Computed values

* amorphous multicomponent oxide with In, Ga and Zn cations in a mole ratio of 2:3:1, In atom (bonded to 6 O; to 5 O without the defect; 2.86 Å from the defect) at interstitial H (charge -1; as a hydroxyl; nearest metals Ga at 2.4 Å, Ga at 2.8 Å, Zn at 2.8 Å, In at 2.9 Å and In at 3.1 Å): HSE06 on r2SCAN geometries (remark: such values missed their lab check, which had only other elements; a learned potential made the glass; it may ionize in a larger cell; metals trap two of the electrons, and in HSE06 such forms are almost never as stable as charge +1; includes a lasting rearrangement of the glass) QCC C_Q for In-115 89 MHz
* alpha-quartz SiO2 in P3221, B on Si's site next to Hf on Si's site, in its lowest form at each charge: DD-r2SCAN (remark: not checked against measurements) lowest principal elastic dipole moment at charge -1 and EF = Ev (positive sign: defect expands the lattice) -3.3 eV, intermediate principal double-force moment of the defect (elastic dipole, positive = expansive), charge -1, Fermi level at the top of the valence band 0.6 eV, largest eigenvalue of the defect force-dipole tensor at charge -1, with the Fermi level at the valence band edge (positive when the defect expands the lattice) 8.3 eV
* fluorinated monoclinic HfO2(001), with 7.6 bridging F per nm², C atom (in C4F5; bonded to 2 C and F) of reacted hexafluorobutadiene (split into C4F5 (on Hf and O) and F (on Hf)), coverage 0.95 per nm²: r2SCAN on r2SCAN+rVV10 geometries (remark: one of several forms of this termination; the surface is metastable, as it has a lower form; other products may be lower) Bader atomic charge q(C) in the electronic ground state 0.56 e, C Bader charge (core-hole state, incl. hole charge) -0.61 e, change in adsorbate Bader electron population from the ground state to the core-hole state (overestimates electron transfer) 0.19
* Ru in P63/mmc, randomly distributed substitutional Co on Ru sites, defect-to-lattice-site ratio 12.0:100, initial spin moments aligned parallel, no thermal displacements, directional average, majority and minority spin channels as parallel resistors: PBEsol + Kubo-Greenwood (remark: spin mixing could raise it; functionals differ widely on it) residual resistivity ρ0 10.5 micro-ohm cm, residual electrical resistivity normalized by defect concentration 0.88 μΩ cm per % of sites